Relaxed structures from a DFT study of Al(N(CH3)2)3 adsorbed on Al-terminated θ-CuAl2(001) precovered with 2.2 acac per nm²

They can include metastable forms and reference structures, such as a clean host or a free molecule. Learned potentials proposed many of the starting structures, and made any amorphous part.

A slab (Al81C26Cu30H46N3O8), relaxed in rev-vdW-DF2 with the first 60 atoms held:
194
Lattice="13.5152 0 0 0 13.5152 0 0 0 27.5" pbc="T T F"
Al 2.275 0.068 6
Al 5.474 0.428 6
Al 13.447 2.275 6
Al 3.131 2.635 6
Al 7.681 2.771 6
Al 10.88 3.131 6
Al 5.338 4.978 6
Al 8.537 5.338 6
Al 13.087 5.474 6
Al 2.771 5.834 6
Al 10.744 7.681 6
Al 0.428 8.041 6
Al 4.978 8.177 6
Al 8.177 8.537 6
Al 2.635 10.384 6
Al 5.834 10.744 6
Al 10.384 10.88 6
Al 0.068 11.24 6
Al 8.041 13.087 6
Al 11.24 13.447 6
Cu 0 0 7.218
Cu 9.461 1.352 7.218
Cu 5.406 2.703 7.218
Cu 1.352 4.055 7.218
Cu 10.812 5.406 7.218
Cu 6.758 6.758 7.218
Cu 2.703 8.109 7.218
Cu 12.164 9.461 7.218
Cu 8.109 10.812 7.218
Cu 4.055 12.164 7.218
Al 3.987 0.924 8.435
Al 7.186 1.284 8.435
Al 11.736 1.419 8.435
Al 1.419 1.779 8.435
Al 9.393 3.627 8.435
Al 12.591 3.987 8.435
Al 3.627 4.122 8.435
Al 6.826 4.482 8.435
Al 1.284 6.33 8.435
Al 4.482 6.69 8.435
Al 9.033 6.826 8.435
Al 12.232 7.186 8.435
Al 6.69 9.033 8.435
Al 9.889 9.393 8.435
Al 0.924 9.529 8.435
Al 4.122 9.889 8.435
Al 12.096 11.736 8.435
Al 1.779 12.096 8.435
Al 6.33 12.232 8.435
Al 9.529 12.591 8.435
Cu 0 0 9.653
Cu 9.461 1.352 9.653
Cu 5.406 2.703 9.653
Cu 1.352 4.055 9.653
Cu 10.812 5.406 9.653
Cu 6.758 6.758 9.653
Cu 2.703 8.109 9.653
Cu 12.164 9.461 9.653
Cu 8.109 10.812 9.653
Cu 4.055 12.164 9.653
Al 2.858 5.826 10.695
Al 10.615 7.681 10.721
Al 2.289 0.068 10.802
Al 5.553 0.43 10.8
Al 3.133 2.592 10.822
Al 10.864 3.127 10.808
Al 5.399 4.965 10.818
Al 8.52 5.331 10.785
Al 0.432 8.008 10.839
Al 4.993 8.192 10.849
Al 11.231 13.416 10.767
Al 13.438 2.288 10.888
Al 7.69 2.782 10.888
Al 13.06 5.404 10.902
Al 8.077 8.55 10.905
Al 2.6 10.411 10.88
Al 5.898 10.787 10.857
Al 10.408 10.904 10.883
Al 8.101 13.063 10.942
Al 0.022 11.272 10.995
Cu 1.363 4.052 12.043
Cu 0.049 0.045 12.142
Cu 9.443 1.359 12.12
Cu 5.425 2.756 12.105
Cu 10.78 5.368 12.141
Cu 6.698 6.737 12.092
Cu 4.145 12.191 12.082
Cu 2.749 8.13 12.161
Cu 8.166 10.817 12.198
Cu 12.175 9.515 12.287
Al 3.62 4.359 12.942
Al 12.281 7.146 12.914
Al 11.732 1.35 13.037
Al 9.825 9.063 12.98
Al 4.364 9.909 12.957
Al 4.005 0.926 13.068
Al 1.531 6.25 13.086
Al 1.923 12.195 13.128
Al 7.184 1.402 13.26
Al 1.502 1.822 13.259
Al 8.789 6.237 13.305
Al 0.969 9.413 13.294
Al 6.373 12.339 13.312
Al 4.57 6.891 13.423
Al 6.785 8.983 13.413
Al 12.084 11.899 13.394
Al 9.477 12.668 13.433
Al 10.101 3.37 13.469
Al 12.855 3.846 13.548
Al 6.283 4.612 13.539
O 7.985 4.838 14.23
O 0.038 6.559 14.167
O 9.153 7.785 14.244
O 0.72 2.709 14.771
C 8.685 3.725 14.922
C 13.198 5.299 14.961
C 7.922 8.415 15.035
O 6.168 11.696 15.017
C 7.715 2.558 15.133
O 5.069 7.5 15.059
O 5.732 3.844 15.184
O 8.889 12.912 15.176
N 1.101 9.398 15.344
H 3.238 9.539 15.307
H 9.064 10.266 15.283
H 0.044 0.348 15.442
H 11.228 6.117 15.396
Al 1.06 11.34 15.432
N 12.703 11.903 15.356
H 11.791 0.303 15.647
H 3.251 2.645 15.649
C 6.416 2.828 15.617
C 1.348 3.594 15.602
H 2.606 7.897 15.557
H 12.664 8.574 15.605
H 8.218 1.742 15.658
C 0.901 4.869 15.687
H 11.534 10.16 15.7
C 2.442 8.959 15.8
C 12.084 5.662 15.922
C 7.292 7.417 15.932
C 8.627 9.453 15.889
C 12.733 13.289 15.886
H 4.981 1.281 16.004
C 5.971 7.093 15.973
H 2.632 0.126 16.091
C 0.104 8.644 16.137
C 11.703 11.147 16.143
H 10.741 11.676 16.135
C 9.061 4.245 16.31
H 9.602 5.195 16.25
H 0.47 7.625 16.299
C 6.322 11.745 16.294
C 2.53 3.094 16.351
H 11.734 4.74 16.407
H 1.391 5.543 16.402
C 8.522 12.996 16.414
H 9.432 8.975 16.48
C 5.705 1.907 16.56
H 7.923 9.909 16.596
H 4.803 5.46 16.726
H 12.405 6.35 16.723
H 10.008 0.995 16.805
H 9.697 3.517 16.838
H 7.905 7.045 16.765
H 5.412 9.903 16.824
H 4.28 11.261 16.782
H 3.024 3.917 16.884
H 8.151 4.413 16.914
H 2.554 9.098 16.889
N 1.873 11.891 16.981
C 7.367 12.415 16.952
H 12.863 13.282 16.984
H 6.396 1.236 17.08
H 2.242 2.316 17.073
C 5.368 6.321 17.113
H 13.446 9.106 17.124
C 5.303 10.974 17.079
C 2.44 13.215 17.09
H 12.027 11.025 17.194
H 5.132 2.502 17.286
C 9.435 0.237 17.354
H 1.766 0.398 17.637
H 3.404 13.212 17.646
H 4.661 6.968 17.659
H 6.133 5.964 17.816
H 10.16 13.066 17.823
H 7.278 12.472 18.039
H 8.867 0.721 18.161
H 1.198 10.323 18.237
H 5.428 11.094 18.163
C 1.639 11.328 18.296
H 2.584 11.239 18.875
H 0.954 11.957 18.909

A slab (Al81C26Cu30H46N3O8), relaxed in rev-vdW-DF2 with the first 60 atoms held:
194
Lattice="13.5152 0 0 0 13.5152 0 0 0 27.5" pbc="T T F"
Al 2.275 0.068 6
Al 5.474 0.428 6
Al 13.447 2.275 6
Al 3.131 2.635 6
Al 7.681 2.771 6
Al 10.88 3.131 6
Al 5.338 4.978 6
Al 8.537 5.338 6
Al 13.087 5.474 6
Al 2.771 5.834 6
Al 10.744 7.681 6
Al 0.428 8.041 6
Al 4.978 8.177 6
Al 8.177 8.537 6
Al 2.635 10.384 6
Al 5.834 10.744 6
Al 10.384 10.88 6
Al 0.068 11.24 6
Al 8.041 13.087 6
Al 11.24 13.447 6
Cu 0 0 7.218
Cu 9.461 1.352 7.218
Cu 5.406 2.703 7.218
Cu 1.352 4.055 7.218
Cu 10.812 5.406 7.218
Cu 6.758 6.758 7.218
Cu 2.703 8.109 7.218
Cu 12.164 9.461 7.218
Cu 8.109 10.812 7.218
Cu 4.055 12.164 7.218
Al 3.987 0.924 8.435
Al 7.186 1.284 8.435
Al 11.736 1.419 8.435
Al 1.419 1.779 8.435
Al 9.393 3.627 8.435
Al 12.591 3.987 8.435
Al 3.627 4.122 8.435
Al 6.826 4.482 8.435
Al 1.284 6.33 8.435
Al 4.482 6.69 8.435
Al 9.033 6.826 8.435
Al 12.232 7.186 8.435
Al 6.69 9.033 8.435
Al 9.889 9.393 8.435
Al 0.924 9.529 8.435
Al 4.122 9.889 8.435
Al 12.096 11.736 8.435
Al 1.779 12.096 8.435
Al 6.33 12.232 8.435
Al 9.529 12.591 8.435
Cu 0 0 9.653
Cu 9.461 1.352 9.653
Cu 5.406 2.703 9.653
Cu 1.352 4.055 9.653
Cu 10.812 5.406 9.653
Cu 6.758 6.758 9.653
Cu 2.703 8.109 9.653
Cu 12.164 9.461 9.653
Cu 8.109 10.812 9.653
Cu 4.055 12.164 9.653
Al 2.874 5.793 10.666
Al 10.423 10.896 10.729
Al 3.09 2.538 10.783
Al 10.874 3.143 10.798
Al 13.077 5.502 10.818
Al 10.745 7.664 10.781
Al 4.988 8.217 10.822
Al 8.179 8.501 10.784
Al 5.805 10.774 10.848
Al 7.958 13.114 10.828
Al 11.281 13.472 10.778
Al 13.402 2.248 10.866
Al 7.71 2.803 10.857
Al 5.408 4.935 10.912
Al 8.569 5.34 10.935
Al 0.429 8.108 10.898
Al 2.619 10.415 10.936
Al 0.042 11.222 10.93
Al 2.274 13.497 10.874
Al 5.38 0.45 10.988
Cu 9.522 1.283 12.114
Cu 1.197 3.987 12.119
Cu 10.849 5.43 12.131
Cu 6.786 6.699 12.131
Cu 2.665 8.131 12.064
Cu 12.141 9.427 12.051
Cu 8.066 10.784 12.096
Cu 0.081 13.49 12.114
Cu 5.404 2.71 12.175
Cu 4.046 12.187 12.344
Al 1.41 6.266 12.926
Al 9.775 9.226 12.933
Al 9.734 12.357 12.877
Al 3.489 4.097 13.045
Al 4.397 6.581 13.011
Al 7.239 1.202 13.059
Al 6.599 8.964 13.078
Al 9.799 3.412 13.287
Al 6.833 4.445 13.338
Al 11.866 7.352 13.327
Al 4.092 9.819 13.262
Al 11.653 0.458 13.434
Al 1.25 1.871 13.393
Al 8.983 6.743 13.408
Al 6.338 11.905 13.396
Al 4.02 1.065 13.495
Al 12.618 4.305 13.469
Al 1.94 12.768 13.591
Al 12.294 11.186 13.676
Al 1.168 9.239 13.781
O 0.008 6.781 13.993
O 11.401 3.098 14.198
O 8.463 4.189 14.327
O 0.536 10.875 14.348
O 2.865 9.493 14.7
O 5.877 4.894 14.799
C 11.896 1.879 14.878
C 0.185 7.928 14.995
C 8.775 5.522 15.071
O 13.379 4.48 15.177
O 11.528 10.422 15.202
H 8.824 12.639 15.242
C 13.354 2.117 15.285
H 8.524 10.874 15.305
C 1.223 11.809 15.313
N 4.645 1.023 15.43
H 10.932 5.174 15.375
N 6.759 12.077 15.39
Al 6.535 0.51 15.477
H 5.323 3.049 15.516
C 12.279 8.122 15.489
H 12.884 12.952 15.571
C 0.263 3.38 15.736
C 8.194 11.851 15.693
H 9.976 1.537 15.849
H 3.589 2.83 15.81
C 6.348 5.6 15.845
H 2.013 7.049 15.811
C 11.488 9.245 15.756
H 0.23 1.299 15.888
C 10.003 5.302 15.939
H 4.935 11.15 15.923
H 3.736 12.677 15.876
C 4.587 2.392 15.989
C 7.655 5.913 15.971
C 2.866 10.001 15.989
H 6.364 10.095 16.021
C 11.037 1.664 16.122
H 11.992 7.277 16.132
C 1.004 7.352 16.143
H 9.404 8.897 16.144
C 5.993 11.119 16.201
C 0.135 12.436 16.171
C 3.805 0.172 16.286
H 7.702 3.036 16.262
H 4.44 6.434 16.341
C 2.112 11.079 16.252
H 2.778 0.578 16.351
H 4.627 8.908 16.542
H 2.037 4.258 16.588
H 9.867 4.422 16.592
H 10.126 6.179 16.589
H 0.5 6.469 16.569
H 11.35 0.751 16.654
C 10.332 9.083 16.716
H 11.122 2.515 16.822
C 5.294 5.954 16.848
H 13.137 11.663 16.77
H 8.368 11.885 16.782
C 1.238 3.553 16.864
H 7.952 6.485 16.854
H 1.102 8.117 16.926
H 0.578 13.162 16.87
N 7.269 1.117 17.035
C 3.677 9.238 16.987
H 4.773 2.371 17.078
C 7.669 2.497 17.219
H 1.67 2.601 17.194
H 4.217 0.119 17.313
H 4.903 5.042 17.333
H 3.158 8.329 17.321
H 10.193 10.02 17.275
H 6.079 11.331 17.282
H 2.128 11.453 17.281
H 10.48 8.255 17.419
H 5.679 6.625 17.627
H 8.679 2.57 17.675
H 0.692 3.998 17.714
H 6.979 3.052 17.895
H 3.887 9.854 17.873
H 6.956 12.888 18.198
C 7.319 0.406 18.293
H 8.351 0.359 18.706
H 6.693 0.9 19.071

A slab (Al81C26Cu30H46N3O8), relaxed in rev-vdW-DF2 with the first 60 atoms held:
194
Lattice="13.5152 0 0 0 13.5152 0 0 0 27.5" pbc="T T F"
Al 2.275 0.068 6
Al 5.474 0.428 6
Al 13.447 2.275 6
Al 3.131 2.635 6
Al 7.681 2.771 6
Al 10.88 3.131 6
Al 5.338 4.978 6
Al 8.537 5.338 6
Al 13.087 5.474 6
Al 2.771 5.834 6
Al 10.744 7.681 6
Al 0.428 8.041 6
Al 4.978 8.177 6
Al 8.177 8.537 6
Al 2.635 10.384 6
Al 5.834 10.744 6
Al 10.384 10.88 6
Al 0.068 11.24 6
Al 8.041 13.087 6
Al 11.24 13.447 6
Cu 0 0 7.218
Cu 9.461 1.352 7.218
Cu 5.406 2.703 7.218
Cu 1.352 4.055 7.218
Cu 10.812 5.406 7.218
Cu 6.758 6.758 7.218
Cu 2.703 8.109 7.218
Cu 12.164 9.461 7.218
Cu 8.109 10.812 7.218
Cu 4.055 12.164 7.218
Al 3.987 0.924 8.435
Al 7.186 1.284 8.435
Al 11.736 1.419 8.435
Al 1.419 1.779 8.435
Al 9.393 3.627 8.435
Al 12.591 3.987 8.435
Al 3.627 4.122 8.435
Al 6.826 4.482 8.435
Al 1.284 6.33 8.435
Al 4.482 6.69 8.435
Al 9.033 6.826 8.435
Al 12.232 7.186 8.435
Al 6.69 9.033 8.435
Al 9.889 9.393 8.435
Al 0.924 9.529 8.435
Al 4.122 9.889 8.435
Al 12.096 11.736 8.435
Al 1.779 12.096 8.435
Al 6.33 12.232 8.435
Al 9.529 12.591 8.435
Cu 0 0 9.653
Cu 9.461 1.352 9.653
Cu 5.406 2.703 9.653
Cu 1.352 4.055 9.653
Cu 10.812 5.406 9.653
Cu 6.758 6.758 9.653
Cu 2.703 8.109 9.653
Cu 12.164 9.461 9.653
Cu 8.109 10.812 9.653
Cu 4.055 12.164 9.653
Al 5.048 8.303 10.717
Al 2.281 0.075 10.788
Al 5.538 0.405 10.806
Al 13.43 2.304 10.78
Al 3.145 2.622 10.825
Al 10.848 3.122 10.821
Al 5.327 4.971 10.763
Al 13.101 5.434 10.843
Al 2.83 5.807 10.762
Al 10.722 7.633 10.838
Al 0.382 8.014 10.812
Al 8.161 8.529 10.82
Al 2.533 10.41 10.785
Al 10.389 10.887 10.837
Al 8.062 13.092 10.84
Al 11.214 13.417 10.788
Al 7.682 2.761 10.915
Al 8.549 5.31 10.878
Al 5.895 10.832 10.879
Al 13.51 11.223 10.939
Cu 9.481 1.407 12.114
Cu 5.384 2.662 12.13
Cu 1.483 4.042 12.15
Cu 10.907 5.307 12.054
Cu 8.085 10.773 12.134
Cu 4.078 12.135 12.071
Cu 0.004 13.464 12.082
Cu 6.853 6.779 12.209
Cu 2.685 8.132 12.181
Cu 12.155 9.432 12.254
Al 4.491 6.607 12.826
Al 11.879 1.49 12.938
Al 1.147 6.357 12.877
Al 9.793 9.2 12.935
Al 4.281 9.852 12.872
Al 1.489 1.683 13.019
Al 4.004 0.806 13.073
Al 6.644 4.486 13.07
Al 1.8 12.008 13.053
Al 9.511 12.592 13.084
Al 7.257 1.297 13.283
Al 12.737 3.982 13.307
Al 12.035 11.838 13.299
Al 11.85 7.18 13.371
Al 0.824 9.327 13.356
Al 6.387 12.271 13.353
Al 3.591 3.653 13.542
Al 9.169 6.346 13.473
Al 10.071 3.364 13.633
Al 7.079 8.834 13.564
O 13.372 6.497 14.234
O 5.521 9.728 14.232
O 8.911 4.635 14.324
O 4.136 5.475 14.318
C 7.585 4.151 14.828
O 10.646 6.902 14.819
C 5.884 11.018 14.944
H 1.744 4.835 15.047
C 13.124 5.162 14.964
H 3.794 11.656 15.081
O 9.957 2.38 15.246
C 7.61 2.663 15.165
H 4.325 7.935 15.223
O 7.749 8.611 15.235
H 13.374 0.363 15.319
O 3.59 3.011 15.272
N 12.46 11.942 15.274
N 0.756 9.345 15.405
Al 0.785 11.293 15.419
H 11.595 0.374 15.515
H 2.878 9.364 15.46
C 8.764 2.027 15.642
C 4.244 5.831 15.627
H 12.24 8.728 15.585
H 11.129 10.307 15.583
H 6.675 2.364 15.658
C 0.88 4.844 15.724
H 5.854 7.243 15.723
H 2.127 7.763 15.739
C 4.669 11.484 15.728
C 12.523 13.343 15.768
C 10.97 6.14 15.929
C 4.764 7.188 15.898
C 2.038 8.844 15.94
C 6.984 10.777 15.909
H 8.953 13.431 15.932
C 12.034 5.318 15.952
H 7.349 5.99 15.959
C 11.377 11.277 16.03
H 10.46 11.889 15.99
H 2.357 0.106 16.101
C 7.331 4.901 16.119
C 13.179 8.679 16.148
C 7.756 9.677 16.076
H 0.807 3.837 16.167
H 4.902 12.446 16.211
H 13.417 7.62 16.309
C 8.692 0.814 16.52
C 3.724 3.56 16.451
H 6.361 4.625 16.547
H 1.074 5.569 16.536
H 4.392 10.766 16.523
C 3.994 4.92 16.634
H 7.107 11.579 16.643
H 7.691 0.67 16.946
H 8.114 4.641 16.852
H 12.176 4.753 16.88
H 9.12 6.697 16.877
H 4.578 7.49 16.939
H 9.695 9.258 16.909
H 12.646 13.354 16.866
H 2.117 9.01 17.029
N 1.512 11.893 16.979
C 10.146 6.425 17.143
H 13.017 9.149 17.134
H 11.655 11.134 17.09
C 2.13 13.19 17.092
C 8.685 9.535 17.245
H 9.433 0.906 17.329
H 4.214 1.749 17.475
H 1.477 0.402 17.63
C 3.586 2.643 17.62
H 2.546 2.284 17.699
H 4.101 5.284 17.657
H 10.572 7.281 17.694
H 3.082 13.141 17.662
H 10.137 5.561 17.823
H 8.737 10.465 17.827
H 8.341 8.727 17.912
H 0.774 10.35 18.23
C 1.272 11.328 18.289
H 3.861 3.135 18.561
H 2.22 11.183 18.853
H 0.63 11.986 18.918

A slab (Al81C26Cu30H46N3O8), relaxed in rev-vdW-DF2 with the first 60 atoms held:
194
Lattice="13.5152 0 0 0 13.5152 0 0 0 27.5" pbc="T T F"
Al 2.275 0.068 6
Al 5.474 0.428 6
Al 13.447 2.275 6
Al 3.131 2.635 6
Al 7.681 2.771 6
Al 10.88 3.131 6
Al 5.338 4.978 6
Al 8.537 5.338 6
Al 13.087 5.474 6
Al 2.771 5.834 6
Al 10.744 7.681 6
Al 0.428 8.041 6
Al 4.978 8.177 6
Al 8.177 8.537 6
Al 2.635 10.384 6
Al 5.834 10.744 6
Al 10.384 10.88 6
Al 0.068 11.24 6
Al 8.041 13.087 6
Al 11.24 13.447 6
Cu 0 0 7.218
Cu 9.461 1.352 7.218
Cu 5.406 2.703 7.218
Cu 1.352 4.055 7.218
Cu 10.812 5.406 7.218
Cu 6.758 6.758 7.218
Cu 2.703 8.109 7.218
Cu 12.164 9.461 7.218
Cu 8.109 10.812 7.218
Cu 4.055 12.164 7.218
Al 3.987 0.924 8.435
Al 7.186 1.284 8.435
Al 11.736 1.419 8.435
Al 1.419 1.779 8.435
Al 9.393 3.627 8.435
Al 12.591 3.987 8.435
Al 3.627 4.122 8.435
Al 6.826 4.482 8.435
Al 1.284 6.33 8.435
Al 4.482 6.69 8.435
Al 9.033 6.826 8.435
Al 12.232 7.186 8.435
Al 6.69 9.033 8.435
Al 9.889 9.393 8.435
Al 0.924 9.529 8.435
Al 4.122 9.889 8.435
Al 12.096 11.736 8.435
Al 1.779 12.096 8.435
Al 6.33 12.232 8.435
Al 9.529 12.591 8.435
Cu 0 0 9.653
Cu 9.461 1.352 9.653
Cu 5.406 2.703 9.653
Cu 1.352 4.055 9.653
Cu 10.812 5.406 9.653
Cu 6.758 6.758 9.653
Cu 2.703 8.109 9.653
Cu 12.164 9.461 9.653
Cu 8.109 10.812 9.653
Cu 4.055 12.164 9.653
Al 2.862 5.806 10.685
Al 10.431 10.902 10.745
Al 3.106 2.536 10.785
Al 10.864 3.13 10.773
Al 13.089 5.573 10.766
Al 10.736 7.674 10.776
Al 4.982 8.214 10.819
Al 8.176 8.508 10.79
Al 5.819 10.765 10.843
Al 7.98 13.111 10.845
Al 2.285 13.509 10.847
Al 11.3 13.486 10.814
Al 13.416 2.233 10.852
Al 7.713 2.797 10.859
Al 5.4 4.944 10.901
Al 8.543 5.341 10.915
Al 0.435 8.137 10.928
Al 2.608 10.408 10.944
Al 5.407 0.452 10.96
Al 0.025 11.227 10.962
Cu 9.528 1.294 12.112
Cu 1.239 3.971 12.112
Cu 10.791 5.448 12.085
Cu 6.778 6.716 12.125
Cu 2.641 8.105 12.088
Cu 12.138 9.396 12.078
Cu 8.103 10.805 12.11
Cu 0.105 13.51 12.126
Cu 5.43 2.719 12.167
Cu 4.092 12.147 12.29
Al 12.456 3.873 12.941
Al 1.326 6.229 12.945
Al 9.817 12.398 12.891
Al 3.525 4.135 13.009
Al 4.407 6.61 13.029
Al 9.785 9.218 12.952
Al 7.245 1.204 13.072
Al 6.593 8.986 13.073
Al 9.69 3.469 13.263
Al 11.871 7.273 13.349
Al 4.063 9.799 13.279
Al 4.088 0.999 13.437
Al 1.424 1.836 13.362
Al 6.761 4.491 13.368
Al 8.97 6.745 13.409
Al 6.352 11.92 13.394
Al 11.753 0.553 13.533
Al 2.002 12.694 13.513
Al 12.265 11.153 13.727
Al 1.131 9.19 13.834
O 13.484 6.656 14.109
O 11.293 3.159 14.201
O 8.381 4.213 14.343
O 0.493 10.837 14.381
O 2.834 9.481 14.726
O 5.816 4.98 14.825
H 9.436 1.384 15.132
C 11.577 1.909 15.091
O 1.163 2.051 15.106
C 8.728 5.546 15.082
C 0.16 7.855 15.051
O 11.507 10.381 15.242
H 8.805 12.632 15.228
H 8.502 10.873 15.316
C 1.241 11.823 15.252
N 4.63 1.025 15.383
H 10.881 5.131 15.354
N 6.741 12.084 15.395
H 13.07 13.227 15.403
Al 6.506 0.519 15.509
H 5.226 3.08 15.455
C 12.257 8.077 15.542
H 3.485 2.792 15.713
C 8.177 11.856 15.696
C 10.281 1.567 15.814
C 11.468 9.203 15.799
H 3.757 12.661 15.825
C 4.499 2.404 15.915
C 9.968 5.314 15.932
C 6.312 5.654 15.881
H 1.995 7.001 15.879
H 4.92 11.136 15.909
C 7.625 5.945 15.997
C 2.826 10.012 16.01
H 6.359 10.093 16.013
C 0.221 12.628 16.041
C 12.541 2.384 16.116
C 0.375 2.498 16.081
C 3.793 0.159 16.232
H 11.958 7.237 16.184
C 0.98 7.288 16.204
H 9.378 8.885 16.18
C 2.087 11.107 16.239
C 5.976 11.114 16.195
H 2.764 0.55 16.277
H 10.435 0.648 16.405
H 7.431 3.108 16.418
H 4.422 6.5 16.421
H 9.991 2.366 16.514
H 10.124 6.212 16.545
H 9.816 4.468 16.624
H 0.482 6.391 16.617
H 4.584 8.936 16.605
H 13.113 11.966 16.668
H 0.736 13.345 16.695
H 1.708 3.998 16.85
C 10.307 9.051 16.755
H 8.358 11.899 16.782
C 5.274 5.994 16.905
H 7.94 6.49 16.891
H 4.66 2.403 17.007
H 12.069 2.793 17.018
H 1.061 8.038 17.004
C 3.623 9.263 17.029
N 7.143 1.125 17.109
C 1.128 3.135 17.22
H 4.198 0.116 17.263
H 10.183 9.986 17.319
H 6.049 11.321 17.277
H 2.093 11.508 17.258
C 7.411 2.53 17.352
H 4.874 5.073 17.364
H 3.106 8.353 17.364
H 10.44 8.217 17.455
H 1.853 2.426 17.652
H 5.676 6.636 17.7
H 8.394 2.675 17.849
H 3.812 9.891 17.911
H 6.654 2.993 18.024
H 0.451 3.477 18.012
H 7.008 12.829 18.202
C 7.278 0.37 18.336
H 8.316 0.402 18.734
H 6.621 0.773 19.138

A slab (Al81C26Cu30H46N3O8), relaxed in rev-vdW-DF2 with the first 60 atoms held:
194
Lattice="13.5152 0 0 0 13.5152 0 0 0 27.5" pbc="T T F"
Al 2.275 0.068 6
Al 5.474 0.428 6
Al 13.447 2.275 6
Al 3.131 2.635 6
Al 7.681 2.771 6
Al 10.88 3.131 6
Al 5.338 4.978 6
Al 8.537 5.338 6
Al 13.087 5.474 6
Al 2.771 5.834 6
Al 10.744 7.681 6
Al 0.428 8.041 6
Al 4.978 8.177 6
Al 8.177 8.537 6
Al 2.635 10.384 6
Al 5.834 10.744 6
Al 10.384 10.88 6
Al 0.068 11.24 6
Al 8.041 13.087 6
Al 11.24 13.447 6
Cu 0 0 7.218
Cu 9.461 1.352 7.218
Cu 5.406 2.703 7.218
Cu 1.352 4.055 7.218
Cu 10.812 5.406 7.218
Cu 6.758 6.758 7.218
Cu 2.703 8.109 7.218
Cu 12.164 9.461 7.218
Cu 8.109 10.812 7.218
Cu 4.055 12.164 7.218
Al 3.987 0.924 8.435
Al 7.186 1.284 8.435
Al 11.736 1.419 8.435
Al 1.419 1.779 8.435
Al 9.393 3.627 8.435
Al 12.591 3.987 8.435
Al 3.627 4.122 8.435
Al 6.826 4.482 8.435
Al 1.284 6.33 8.435
Al 4.482 6.69 8.435
Al 9.033 6.826 8.435
Al 12.232 7.186 8.435
Al 6.69 9.033 8.435
Al 9.889 9.393 8.435
Al 0.924 9.529 8.435
Al 4.122 9.889 8.435
Al 12.096 11.736 8.435
Al 1.779 12.096 8.435
Al 6.33 12.232 8.435
Al 9.529 12.591 8.435
Cu 0 0 9.653
Cu 9.461 1.352 9.653
Cu 5.406 2.703 9.653
Cu 1.352 4.055 9.653
Cu 10.812 5.406 9.653
Cu 6.758 6.758 9.653
Cu 2.703 8.109 9.653
Cu 12.164 9.461 9.653
Cu 8.109 10.812 9.653
Cu 4.055 12.164 9.653
Al 2.281 0.062 10.77
Al 5.5 0.405 10.813
Al 3.108 2.611 10.815
Al 7.704 2.796 10.815
Al 5.313 5.002 10.816
Al 8.532 5.345 10.773
Al 2.764 5.83 10.773
Al 10.628 7.691 10.777
Al 0.417 7.925 10.777
Al 10.392 10.992 10.776
Al 0.185 11.23 10.77
Al 8.048 13.091 10.774
Al 11.268 0.046 10.911
Al 13.441 2.273 10.927
Al 10.884 3.134 10.929
Al 13.057 5.356 10.916
Al 4.974 8.183 10.93
Al 8.057 8.568 10.919
Al 2.755 10.354 10.916
Al 5.838 10.739 10.931
Cu 9.433 1.385 12.076
Cu 5.407 2.704 12.116
Cu 1.379 4.019 12.076
Cu 6.721 6.732 12.078
Cu 4.091 12.191 12.076
Cu 0.016 0.005 12.174
Cu 10.796 5.399 12.181
Cu 2.706 8.096 12.182
Cu 12.161 9.456 12.184
Cu 8.102 10.827 12.185
Al 0.971 9.689 12.944
Al 11.946 11.784 12.943
Al 3.857 0.998 13.016
Al 7.111 1.147 13.017
Al 3.699 4.256 13.018
Al 6.962 4.408 13.016
Al 12.385 7.13 12.954
Al 9.835 9.237 12.953
Al 1.658 6.149 13.289
Al 8.852 6.447 13.289
Al 1.962 12.485 13.285
Al 9.155 12.77 13.289
Al 11.661 1.449 13.359
Al 1.327 1.845 13.387
Al 9.49 3.557 13.393
Al 12.672 3.953 13.37
Al 4.545 6.785 13.391
Al 6.655 8.952 13.381
Al 4.151 9.971 13.38
Al 6.259 12.136 13.399
O 0.084 6.507 14.234
O 9.214 8.02 14.233
O 1.591 10.912 14.216
O 10.734 12.405 14.224
C 11.157 0.209 14.942
O 0.863 2.49 15.014
O 9.943 2.91 15.022
C 13.178 5.186 14.956
O 5.2 7.243 15.016
C 7.897 8.439 14.962
C 2.901 10.488 14.953
O 5.601 11.684 15.025
H 13.136 12.886 15.35
H 11.203 6.026 15.383
H 2.083 8.502 15.364
H 8.745 10.41 15.399
C 9.937 0.632 15.686
C 9.43 1.896 15.734
C 1.381 3.492 15.741
C 0.88 4.759 15.702
C 6.202 6.718 15.736
C 7.47 7.218 15.7
C 3.326 11.707 15.697
C 4.594 12.204 15.743
H 5.426 4.732 15.943
C 12.061 5.574 15.911
C 2.473 9.383 15.904
C 8.298 9.547 15.922
C 12.281 13.332 15.888
H 5.37 0.673 15.975
H 3.363 2.713 15.968
H 7.44 2.656 15.961
H 12.77 8.994 16.035
H 12.654 0.72 16.399
H 11.691 4.666 16.414
H 1.313 5.49 16.401
H 8.202 6.778 16.393
H 7.399 9.913 16.444
H 2.591 12.145 16.388
H 9.498 13.408 16.371
H 3.345 9.047 16.487
C 8.256 2.261 16.593
C 2.547 3.106 16.601
C 5.819 5.542 16.585
H 1.691 9.744 16.596
H 11.61 10.242 16.557
C 4.973 13.372 16.605
H 12.415 6.285 16.676
H 9.02 9.182 16.674
H 11.93 12.616 16.654
C 12.129 9.326 16.879
H 11.363 8.537 17.026
H 4.121 0.232 17.187
H 7.884 1.403 17.168
H 2.924 3.954 17.188
H 6.667 5.16 17.166
H 2.256 2.291 17.284
H 8.538 3.069 17.288
H 5.004 5.825 17.271
H 5.784 13.081 17.294
H 0.76 7.961 17.739
N 12.911 9.561 18.081
H 9.491 11.839 18.093
C 0.092 8.366 18.526
H 10.734 0.453 18.564
H 2.176 10.626 18.667
H 12.898 7.556 18.794
H 10.115 10.328 18.807
Al 12.863 11.08 19.03
C 10.03 11.413 18.965
N 11.34 12.014 19.142
H 2.769 12.173 19.319
H 0.707 8.579 19.414
C 11.257 13.442 19.389
H 12.26 0.37 19.476
C 2.16 11.275 19.553
N 0.801 11.631 19.916
H 9.386 11.575 19.853
H 10.702 0.151 20.323
H 2.678 10.741 20.377
H 1.284 13.449 20.915
C 0.76 12.486 21.088
H 13.239 12.712 21.375
H 1.251 12.003 21.956
